- WOCl4 on an unpassivated Si(100) wafer surface, p(2×2) with buckled dimers, 0.85 intact molecules per nm²: HSE06-D3//r2SCAN+rVV10 (remark: the same calculation in r2SCAN+rVV10 missed its lab check; not fully relaxed; at best metastable, as a reacted form is lower in r2SCAN+rVV10) adsorption energy (negative if bound) -3.14 eV
- amorphous Al2O3 with 7.2 OH/nm², reaction O-[C3H9Si]* + WCl5 → O-WCl4* + [C3H9Si]Cl at a full inhibitor layer of (dimethylamino)trimethylsilane (bound by SiMe3(NMe2) + H* → SiC3H9* + C2H7N; 2.7 per nm²), 1.11 nm² of surface per supercell: r2SCAN+rVV10 (remark: one patch of a glass that a learned potential made; the slab has a lower form) reacting Si-Cl distance at the transition state 2.46 Å, reacting W-O distance at the transition state 1.91 Å, reacting Si-O distance at the transition state 2.25 Å, reacting W-Cl distance at the transition state 2.41 Å
- a-InGaO (In:Ga = 1:5), O atom (bonded to 3 Ga at 1.83 to 2.05 Å), quenched sample no. 1, free of defects: HSE06 on r2SCAN geometries (remark: such values missed their lab check; a learned potential made the glass) quadrupole coupling C_Q of ¹⁷O 3.78 MHz
- reaction Ti(C6H6)2* → Ti(C6H6)* + C6H6* on Si-terminated C54-TiSi2(111) precovered with 17.6 Si per nm², slab area 1.82 × 10⁻¹⁴ cm² per cell: RPBE//rev-vdW-DF2 (remark: the layer is metastable; DFT didn't follow the whole path) energy of the transition state relative to the gas-phase reactant 0.77 eV
- H out-diffusion at the Pt(111) surface, the most weakly bound atom of an adsorbed layer of 14.8 H atoms/nm² (7 per cell), with the others left on the surface, from its most stable site 2.15 to 4.3 Å deep to that up to 2.15 Å deep, no tunneling: BEEF-vdW + harmonic transition-state theory on rescaled rev-vdW-DF2 geometries and vibrations (remark: not checked against measurements) log10 of the rate constant in s⁻¹ (200 °C) 12.4, log10 of the rate constant in s⁻¹ (300 °C) 12.5, log10 of the rate constant in s⁻¹ (400 °C) 12.6
- amorphous Si2N2O surface model with NH2, OH and NH groups at respective areal densities of 1.7, 3.4 and 3.4 nm⁻², reaction N-H* + Ge2H6 → N-GeH2(GeH3)* + H2, 1.18 nm² of surface per supercell: HSE06-D3(BJ)//r2SCAN+rVV10 (remark: r2SCAN+rVV10 missed its lab check on barriers; its edge-sharing tetrahedra may be unusually reactive; one patch of a glass that a learned potential made; the slab has a lower form) activation barrier (from the adsorbed state) 1.87 eV, transition-state energy (relative to the separated reactants) 1.26 eV
- a-GaZnO (Ga:Zn = 2:1), O atom (neighbours Ga at 1.80 Å (which has 4 O), Zn at 1.92 Å (4 O), Zn at 1.97 Å (5 O); H at 2.25 Å; 2.24 Å from the defect) at an O vacancy holding two H (charge +1; as two H on metals; the missing O was bonded to 2 Ga and 2 Zn; nearest metals Ga at 2.2 Å, Zn at 2.4 Å, Ga at 2.4 Å, Zn at 2.6 Å and Ga at 3.6 Å): LAK on r2SCAN geometries (remark: a learned potential made the glass; this form is never the stable one in HSE06) isotropic ¹⁷O hyperfine coupling -44.9 MHz, principal ¹⁷O hyperfine value (smallest in size) -26.0 MHz, principal ¹⁷O hyperfine value (middle in size) -26.3 MHz, principal ¹⁷O hyperfine value (largest in size) -82.6 MHz
- substitutional Ag on the Cu site in amorphous Cu50Ta50, avg. over sites: PBEsol on r2SCAN geometries (remark: the same calculation in r2SCAN missed its lab check; a learned potential made the glass; only 2 sites gave a value; sites were chosen for an easy hop of the host's atom) activation energy of the vacancy hop relative to Cu's own (barrier difference less binding) -0.33 eV
- baddeleyite (ZrO2), W_Zr, Δμi = 0 for all elements, relative to the elemental phases: r2SCAN with HSE06 band edges (remark: not checked against measurements) formation energy with Fermi level in mid gap 4.66 eV, most stable charge with Fermi level in mid gap 2 e
- amorphous Si40C44H60 (SiC:H, [H] = 42 at.%), reaction Si-Si + NH3 → Si-NH2 + H-Si of one molecule with one Si-Si bond, one site selected for a low-lying transition state, d(Si–Si) = 2.47 Å, attacked Si with 3 C and 1 Si neighbors, leaving Si with 3 C and 1 Si, ∠ at the latter = 101°, 110° and 119° from this bond: r2SCAN on r2SCAN+rVV10 geometries (remark: not checked against measurements; the glass is a bond-switching model) energy of the molecule beside the bond before it reacts (relative to the free gas and the empty glass) 1.00 eV
- SiClOH* → SiOH* + Cl* on the Si-terminated (10-11) surface of hexagonal MoSi2: harmonic transition-state theory on r2SCAN+rVV10//rev-vdW-DF2 (remark: the same calculation in rev-vdW-DF2 missed its lab check on barriers) log10 of the forward rate constant in s⁻¹ (200 °C) 8.6, log10 of the forward rate constant in s⁻¹ (300 °C) 9.5, log10 of the forward rate constant in s⁻¹ (400 °C) 10.2, log10 of the backward rate constant in s⁻¹ (300 °C, per site at unit coverages) 5.5
- the gas-phase dissociative ionization e⁻ + IrF3Cl → IrF2Cl⁺ + F + 2 e⁻: PBE0-D3(BJ)//ωB97X-D3(BJ) (remark: not checked against measurements; a ground state's spin is unsure) thermochemical threshold energy at 0 K 13.79 eV
- gas-phase reaction Rh(tfac)3 + NH3 → Rh(NH2)(tfac)2 + Htfac, tfac: trifluoroacetylacetonato: ωB97M-V//PBE0-D3(BJ) (remark: not checked against measurements) reaction enthalpy at 298 K 155.5 kJ/mol, Gibbs energy of reaction at 298 K and 1 bar 138 kJ/mol, Gibbs energy of reaction at 500 K and 1 bar 124 kJ/mol, Gibbs energy of reaction at 700 K and 1 bar 110 kJ/mol
- Ta(CH3O)(NH3) adsorbed on (10-11)-oriented ε-TaN terminated by nitrogen atoms: optB88-vdW//rev-vdW-DF2 (remark: the same calculation in rev-vdW-DF2 missed its lab check) formation energy (against Ta(s), CH4(g), H2O(g), NH3(g) and H2(g)) -1.47 eV
- amorphous In-Ga-Zn oxide (In:Ga:Zn = 4:2:3), Zn atom (bonded to 5 O; to 4 O without the defect; 3.52 Å from the defect) at an O vacancy (charge +2; the missing O was bonded to 2 In, 1 Ga and 1 Zn; nearest metals Zn at 1.8 Å, Ga at 2.5 Å, In at 2.6 Å, In at 2.7 Å and Zn at 3.5 Å): LAK on r2SCAN geometries (remark: such values missed their lab check; a learned potential made the glass; the structure isn't a minimum in HSE06) quadrupole coupling C_Q of ⁶⁷Zn 5.1 MHz
- K atom inserted into amorphous ZrO2, charge q = +1, average of all cells: r²SCAN (remark: a learned potential made the glass) Bader charge of K (at the transition state of migration) 0.79 e, net spin moment (at the transition state of migration) 0 μB, distance from K to its nearest atom (at the transition state of migration) 2.38 Å, strain energy of the glass (at the transition state of migration) 3.71 eV